Formula  Symmetry  Method  Volume [A^3/atom]
InB$_3$P$_3$As  P3m1  HISS  15.2